Simulation summary

Task: estimate the r2SCAN result for Te substituting for P (8-fold site) in Zr3Pd4P4 (space group Immm) (1 in 12).
Answer: near-Fermi-level density of states (DOS, window half-width ≈ 0.4 eV) 0.373 states/eV per atom

Q: What does PBEsol give for a neutral Al-on-Pd antisite (12-fold site) in PtPd2Al (space group Fmmm) (32-atom cell)?
A: The near-Fermi-level density of states (DOS, window half-width ≈ 0.4 eV) is 0.469 states/eV per atom.

Q: What does PBEsol give for a neutral vacant aluminum site (Va_Al) in cubic VAl12 (space group Im-3, No. 204) (supercell of 52 atoms)?
A: The near-Fermi-level density of states (DOS, window half-width ≈ 0.4 eV) is 0.546 states/eV per atom and the maximum atom-resolved spin moment is 0.000 Bohr magnetons.

Q: What does LDA give for orthorhombic CaPd2Sn (space group Pna21, No. 33)?
A: The near-Fermi-level density of states (DOS, window half-width ≈ 0.4 eV) is 0.461 states/eV per atom.

Task: estimate the rMS-RPBEl result for a lithium atom occupying a gold lattice site (Li_Au) in tetragonal TiRhPtAu (space group I-4m2, No. 119) (site fraction 1/8).
Answer: near-Fermi-level density of states (DOS, window half-width ≈ 0.4 eV) 0.559 states/eV per atom

Q: What does vdW-DF-C09 give for a potassium atom occupying a barium lattice site (K_Ba) in tetragonal Ba2Nb5O9 (space group P4/mmm, No. 123) (site fraction 1/4)?
A: The near-Fermi-level density of states (DOS, window half-width ≈ 0.4 eV) is 0.217 states/eV per atom.

Q: What does BEEF-vdW give for a germanium atom occupying an indium lattice site (Ge_In) (site 2 of 2) in tetragonal Pd12AuIn3 (space group P4/mmm, No. 123) (site fraction 1/6)?
A: The near-Fermi-level density of states (DOS, window half-width ≈ 0.4 eV) is 0.838 states/eV per atom.

Task: estimate the vdW-DF2 result for ZrTe3 (space group P21/m).
Answer: near-Fermi-level density of states (DOS, window half-width ≈ 0.4 eV) 0.303 states/eV per atom

Task: estimate the r2SCAN result for a neutral vacant americium site (Va_Am) in hexagonal AmCl3 (space group P63/m, No. 176) (supercell of 24 atoms) (remark: doubtful).
Answer: near-Fermi-level density of states (DOS, window half-width ≈ 0.4 eV) 0.729 states/eV per atom and spin polarization P close to the Fermi level 96.26 %

Task: estimate the PBEsol result for triclinic Hf4Pt4ZnCd3 (space group P-1, No. 2).
Answer: near-Fermi-level density of states (DOS, window half-width ≈ 0.4 eV) 0.411 states/eV per atom and mixing energy relative to HfPtZn and HfPtCd in the Cmcm structure 14.86 meV/atom

Task: estimate the vdW-DF-cx result for a lutetium atom occupying a platinum lattice site (Lu_Pt) in Cr3Si-type Ti3Pt (site fraction 1/8).
Answer: near-Fermi-level density of states (DOS, window half-width ≈ 0.4 eV) 1.273 states/eV per atom

Task: estimate the HSE06 result for the neutral aluminum self-interstitial (Al_i) in AuCu3-type PuAl3 (supercell of 32 atoms) (remark: doubtful: the cells may be in different spin or electronic states, so their differences needn't come from the stated change).
Answer: near-Fermi-level density of states (DOS, window half-width ≈ 0.4 eV) 0.389 states/eV per atom and maximum atom-resolved spin moment 4.789 Bohr magnetons

Q: What does TM give for an indium atom occupying a niobium lattice site (In_Nb) (7-fold site) in monoclinic Nb3B4 (space group C2/m, No. 12) (site fraction 1/15)?
A: The near-Fermi-level density of states (DOS, window half-width ≈ 0.4 eV) is 0.277 states/eV per atom.

Task: estimate the HISS result for tetragonal Nb2FeB2 (space group P4/mbm, No. 127).
Answer: near-Fermi-level density of states (DOS, window half-width ≈ 0.4 eV) 0.204 states/eV per atom, spin polarization P close to the Fermi level 0.33 % and maximum atom-resolved spin moment 2.930 Bohr magnetons

Task: estimate the LDA result for monoclinic Ca3Ga5 (space group P21/m, No. 11).
Answer: near-Fermi-level density of states (DOS, window half-width ≈ 0.4 eV) 0.331 states/eV per atom

Q: What does r²SCAN+rVV10 give for a neutral Pt vacancy (next to 2 Co, 8 Pt and 2 Sn) in CoPt6Sn (space group P4/mmm) (32-atom cell)?
A: The near-Fermi-level density of states (DOS, window half-width ≈ 0.4 eV) is 0.658 states/eV per atom, the spin polarization P close to the Fermi level is -1.20 % and the maximum atom-resolved spin moment is 2.431 Bohr magnetons.

Task: estimate the PBEsol result for a selenium atom occupying a bismuth lattice site (Se_Bi) (8-fold site) in monoclinic RuBi2O6 (space group C2/m, No. 12) (site fraction 1/8).
Answer: near-Fermi-level density of states (DOS, window half-width ≈ 0.4 eV) 0.408 states/eV per atom

Q: What does PBEsol give for a neutral vacant antimony site (Va_Sb) (site 1 of 5) in rhombohedral In5Ga2As2Sb5 (space group R3m, No. 160) (supercell of 42 atoms) (remark: doubtful: it relaxed to a cell whose proportions differ from the given one's by over 8%)?
A: The near-Fermi-level density of states (DOS, window half-width ≈ 0.4 eV) is 0.138 states/eV per atom.

Q: What does HSEsol give for a gallium atom occupying a silicon lattice site (Ga_Si) in monoclinic ZrFe10Si2 (space group C2/m, No. 12) (site fraction 1/4)?
A: The near-Fermi-level density of states (DOS, window half-width ≈ 0.4 eV) is 0.355 states/eV per atom, the spin polarization P close to the Fermi level is -22.84 %, the total magnetic moment per cell is 50.71 Bohr magnetons and the maximum atom-resolved spin moment is 3.051 Bohr magnetons.

Q: What does r2SCAN give for orthorhombic Mg4Zn4S3O2SeTe2 (space group Pmm2, No. 25)?
A: The near-Fermi-level density of states (DOS, window half-width ≈ 0.4 eV) is 0.060 states/eV per atom.

Task: estimate the r²SCAN+SOC result for In substituting for Al in Ca2GaAl (space group Cmcm) (1 in 8).
Answer: near-Fermi-level density of states (DOS, window half-width ≈ 0.4 eV) 0.561 states/eV per atom

Q: What does PBEsol give for monoclinic Ga3NAsSb (space group Cm, No. 8)?
A: The near-Fermi-level density of states (DOS, window half-width ≈ 0.4 eV) is 0.133 states/eV per atom.

Q: What does HSE06 give for monoclinic Ca5Ag (space group C2/m, No. 12)?
A: The near-Fermi-level density of states (DOS, window half-width ≈ 0.4 eV) is 0.829 states/eV per atom.

Q: What does r2SCAN give for a neutral C interstitial in TaMo3Ge4Si4 (space group Pm) (24-atom cell)?
A: The near-Fermi-level density of states (DOS, window half-width ≈ 0.4 eV) is 0.156 states/eV per atom.

Task: estimate the HISS result for a neutral vacant germanium site (Va_Ge) in trigonal CoAl6Ge2 (space group P31m, No. 157) (supercell of 27 atoms).
Answer: near-Fermi-level density of states (DOS, window half-width ≈ 0.4 eV) 0.243 states/eV per atom

Q: What does HSE06 give for a neutral vacant lanthanum site (Va_La) in tetragonal LaNiGeN (space group P4/nmm, No. 129) (supercell of 32 atoms)?
A: The near-Fermi-level density of states (DOS, window half-width ≈ 0.4 eV) is 0.290 states/eV per atom.

Task: estimate the r²SCAN+D3(BJ) result for monoclinic PtTe2 (space group C2/m, No. 12).
Answer: near-Fermi-level density of states (DOS, window half-width ≈ 0.4 eV) 0.288 states/eV per atom

Q: What does HISS give for a gallium atom occupying an indium lattice site (Ga_In) in cubic AuInSn (space group F-43m, No. 216) (site fraction 1/8) (remark: doubtful)?
A: The near-Fermi-level density of states (DOS, window half-width ≈ 0.4 eV) is 0.234 states/eV per atom.

Task: estimate the HSE06 result for Nb substituting for Zr in Zr2IrCo (space group P4/mmm) (1 in 16) (remark: not the ground state).
Answer: near-Fermi-level density of states (DOS, window half-width ≈ 0.4 eV) 0.404 states/eV per atom, spin polarization P close to the Fermi level 37.99 %, total magnetic moment per cell 15.79 Bohr magnetons and maximum atom-resolved spin moment 1.918 Bohr magnetons

Q: What does r2SCAN give for cubic TiRuRhAl (space group F-43m, No. 216)?
A: The near-Fermi-level density of states (DOS, window half-width ≈ 0.4 eV) is 0.120 states/eV per atom.

Q: What does PBEsol give for the neutral oxygen interstitial (O_i) in trigonal YAlSi (space group P31m, No. 157) (supercell of 27 atoms)?
A: The near-Fermi-level density of states (DOS, window half-width ≈ 0.4 eV) is 0.392 states/eV per atom.

Q: What does r2SCAN give for orthorhombic MgCd2STe2 (space group Immm, No. 71)?
A: The near-Fermi-level density of states (DOS, window half-width ≈ 0.4 eV) is 0.171 states/eV per atom.